DFT results

With DFT (r2SCAN), we obtain for ScPd2Ga (Fm-3m, #225) a ΔH_f of -0.88 eV/atom.

With r2SCAN+rVV10, we obtain for CsRbAs (Pmma, #51) an average QTAIM atomic volume of Cs of 44.0 Å^3, an average QTAIM atomic volume of Rb of 34.5 Å^3 and an average QTAIM atomic volume of As of 49.8 Å^3.

Calculations on Hf4TiRh3 (Pmmm, #47) with DFT (r2SCAN) yield a modulus of rigidity of 55.1 GPa, an elastic modulus of 149 GPa, a Poisson's ratio of 0.35, a density of 12.5 g/cm3, a K of 162 GPa and a universal elastic anisotropy (A_U) of 0.16.

Calculations on BaCd2F6 (P-31m, #162) with DFT (r2SCAN) yield an energy separation between the two highest valence bands of 0.02 eV.

With hybrid DFT (HSE06), we obtain for AgAsS2O8 (R-3, #148) a theoretical E_g of 4.91 eV.

Calculations on Sr2HoBiO6 (P21/c, #14) with DFT (r2SCAN) yield a mean atomic volume of 14.7 Å^3/atom.

With DFT (r2SCAN), we obtain for V3As2 (P4/m, #83) a V 3d orbital occupancy per atom of 4.0, a V 3d-band center vs. E_F (occupied states) of -1.89 eV, an As 4s orbital occupancy per atom of 1.6, an As 4s-band center vs. E_F (occupied states) of -12.00 eV, an As 4p orbital occupancy per atom of 3.8 and an As 4p-band center vs. E_F (occupied states) of -4.18 eV.

With hybrid DFT (HSE06), we obtain for ZrTiSi2Se2 (P4mm, #99) a theoretical E_g of 0.00 eV.

With DFT (r2SCAN), we obtain for NiPu2HfS5 (Cmc21, #36) a Ni–S nearest-neighbor distance of 2.19 Å, a Hf–S nearest-neighbor distance of 2.47 Å and a Pu–S nearest-neighbor distance of 2.76 Å.

With r2SCAN+rVV10, we obtain for PrHI2 (R3m, #160) an electron effective mass in the ab plane of 1.2 m_0 and an electron effective mass along the c axis of 0.57 m_0.

Calculations on YAg2Al3 (P6/mmm, #191) with DFT (r2SCAN) (remark: metallic, and in good metals electrons carry most of the heat) yield a bulk modulus divided by modulus of rigidity of 1.59, a speed of sound (longitudinal) of 5.63 km s⁻¹, a shear wave velocity of 3.29 km s⁻¹, an average sound velocity of 3.65 km s⁻¹, a Debye temperature θ_D of 410 K and a lower limit of lattice thermal conductivity of 0.97 W m-1 K-1.

With DFT (r2SCAN), we obtain for Pd8Ge2Bi (C2/m, #12) a ΔH_f of -0.39 eV/atom.

With DFT (r2SCAN), we obtain for Al5Si (Cm) a nearest-neighbour Al–Al distance of 2.75 Å and an Al–Si nearest-neighbor distance of 2.75 Å.

With DFT (r2SCAN), we obtain for MgNi12Ga3 (P4/mmm, #123) a Fermi-level DOS projected onto Ni 3d orbitals (per eV per Ni atom) of 0.54, a Fermi-level DOS projected onto Ga 4s orbitals (per eV per Ga atom) of 0.12 and a Fermi-level DOS projected onto Ga 4p orbitals (per eV per Ga atom) of 0.13.

Calculations on Li2Mg2NiRhIn2 (P-4m2) with DFT (r2SCAN) yield an electronic density of states at the Fermi level N(E_F) of 0.40 per eV per atom.

Calculations on Ta2Ni (Fmmm) with DFT (r2SCAN) yield a Re(ε) at 633 nm of -9.1 and an imaginary part of the dielectric function at 633 nm of 24.

With DFT (r2SCAN), we obtain for K2SnCl4·H2O (Pnma, #62) an O 2p orbital occupancy per atom of 5.0, a centre of gravity of the occupied O 2p states with respect to the top of the valence band of -4.33 eV, a H 1s orbital occupancy per atom of 0.4, a centre of gravity of the occupied H 1s states with respect to the top of the valence band of -7.31 eV, a Cl 3p orbital occupancy per atom of 5.6 and a centre of gravity of the occupied Cl 3p states with respect to the top of the valence band of -1.94 eV.

Calculations on Ca3Ag4Ga2 (C2/m, #12) with DFT (r2SCAN) yield an optical absorption per unit volume of a small spherical particle in water between 400 and 700 nm of 29 μm²/μm³ and an optical absorption per unit volume of a small spherical particle in water between 700 and 1350 nm of 5.1 μm²/μm³.

Calculations on ordered Ni3In0.5Al0.5 (P4/mmm, #123) with DFT (r2SCAN) yield a slope of ln(magnetic moment) vs. ln(volume) of 1.06 and a K of 186 GPa.

Calculations on RbSbSeO6 (P312, #149) with DFT (r2SCAN) yield a ΔH_f of -1.23 eV/atom.

With r2SCAN+rVV10, we obtain for TlLaSiS4 (P21) an average QTAIM atomic volume of Tl of 30.5 Å^3, an average QTAIM atomic volume of La of 20.9 Å^3, an average QTAIM atomic volume of Si of 5.4 Å^3 and an average QTAIM atomic volume of S of 30.2 Å^3.

Calculations on Ba2Sr3CaS6 (C2/m, #12) with r2SCAN+rVV10 yield a mean atomic volume of 28.3 Å^3/atom.

Calculations on Ti8Al4CN3 (P-3m1, #164) with DFT (r2SCAN) yield a ΔH_f of -1.16 eV/atom.

With DFT (r2SCAN), we obtain for LaZrNi8B2 (P6/mmm) (remark: metallic, and in good metals electrons carry most of the heat) a bulk modulus divided by modulus of rigidity of 2.16, a speed of sound (longitudinal) of 5.90 km s⁻¹, a shear wave velocity of 3.16 km s⁻¹, an average sound velocity of 3.52 km s⁻¹, a Debye temperature θ_D of 456 K and a lower limit of lattice thermal conductivity of 1.3 W m-1 K-1.